Crystal  Space group  System  Method  Remark  Formation energy E_f [eV]
lithium silver tantalum oxide LiAgTa2O6  R3  neutral vacant Ag site (Va_Ag), 40-atom cell, from the pure elements  SevenNet-0 (machine-learned potential)  -  -0.31
CaF2-type cobalt disilicide  -  neutral B at an interstitial site (B_i), 48-atom cell, from the pure elements  DFT-PBE  doubtful: it includes the strain energy of another functional's geometry  1.33
spinel cadmium indate  -  neutral H at an interstitial site (H_i), 28-atom cell, from the pure elements  DFT-PBE  -  0.52
copper indium gallium oxide Cu2InGaO4  P-6m2  neutral Ga-on-Cu antisite (Ga_Cu) (site 1 of 3), 48-atom cell, from the pure elements  MACE-MPA-0 (machine-learned potential)  -  -0.22
ZrCl3 (zirconium trichloride)  P63/mcm  neutral vacant Zr site (Va_Zr), 24-atom cell, Cl-rich  PET-OMat-S (machine-learned potential)  doubtful: it includes the strain energy of another functional's geometry  -6.84
magnesium tin oxide MgSn3O4  Pmm2  neutral vacant O site (Va_O) (next to 2 Mg and 2 Sn), 32-atom cell, from the pure elements  SevenNet-l3i5+D3(BJ) (machine-learned potential)  -  4.29
Ir (iridium)  -  neutral Ir self-interstitial (Ir_i), 27-atom cell, from the pure elements  GFN1-xTB (tight binding)  -  4.86
Li2RhPtGa4 intermetallic  R-3m  neutral Rh-on-Li antisite (Rh_Li), 32-atom cell, from the pure elements  r2SCAN+rVV10  -  -0.23
ordered ZnS0.6Se0.4  Cm  neutral vacant S site (Va_S) (site 3 of 3), 30-atom cell, from the pure elements  DFT-PBEsol  -  3.68
L12 Co3Ta  Pm-3m  neutral vacant Ta site (Va_Ta), 32-atom cell, Co-rich  DFT-PBEsol  -  3.65
Cu8O3S  P-42m  neutral vacant O site (Va_O) (site 2 of 2), 24-atom cell, from the pure elements  SevenNet-0+D3(BJ) (machine-learned potential)  doubtful: it relaxed to a cell whose proportions differ from the given one's by over 8%  2.08
TaNbC2  R-3m  neutral C vacancy (next to 3 Nb and 3 Ta), 32-atom cell, from the pure elements  MACE-MPA-0 (machine-learned potential)  -  0.18
tantalum tin selenide TaSn3Se8  P2/m  neutral Sn self-interstitial (Sn_i), 24-atom cell, from the pure elements  SevenNet-0 (machine-learned potential)  doubtful: it includes the strain energy of another functional's geometry  0.83
Li2AuGa  F-43m  neutral Li-on-Ga antisite, 32-atom cell, from the pure elements  vdW-DF-cx  doubtful: it includes the strain energy of another functional's geometry  0.58
ordered Sn0.5Si0.5O2  C2221  neutral vacant Si site (Va_Si), 24-atom cell, from the pure elements  DFT-r2SCAN  -  14.57
orthorhombic lanthanum scandate  Pnma  neutral vacant O site (Va_O) (5-fold site), 40-atom cell, from the pure elements  DFT-PBEsol  -  6.54
rubidium tantalum oxide Rb3TaO8  I-42m  neutral vacant Rb site (Va_Rb) (12-fold site), 24-atom cell, from the pure elements  MACE-MPA-0 (machine-learned potential)  -  3.41
Sn3TiS4Se4  C2/m  neutral vacant S site (Va_S) (next to 2 Sn and 1 Ti), 24-atom cell, from the pure elements  DFT-r2SCAN  doubtful: it includes the strain energy of another functional's geometry  1.40
altaite (lead(II) telluride)  -  neutral vacant Te site (Va_Te), 32-atom cell, Te-rich  MACE-MPA-0 (machine-learned potential)  doubtful  1.67
Hg3Cd3Se5Te  P3m1  neutral vacant Se site (Va_Se) (site 3 of 5), 36-atom cell, from the pure elements  SevenNet-0+D3(BJ) (machine-learned potential)  -  1.78
Zn4SSe2Te  P3m1  neutral S self-interstitial (S_i), 32-atom cell, from the pure elements  PET-MAD-S 1.6+D3(BJ) (machine-learned potential)  -  1.34
LuSi2TaO8  I-4  neutral vacant Si site (Va_Si) (site 1 of 2), 24-atom cell, from the pure elements  RPBE  doubtful: it includes the strain energy of another functional's geometry  11.36
ordered InP0.5As0.5  Pmm2  neutral As-on-In antisite (As_In) (site 4 of 6), 24-atom cell, from the pure elements  DFT-PBEsol  -  1.84
WSiC2  P3m1  neutral C-on-W antisite (C_W) (site 2 of 2), under -0.5% of biaxial strain in the (0001) plane (on the ordered crystal's own axes), 32-atom cell, from the pure elements  MACE-MPA-0 (machine-learned potential)  -  3.33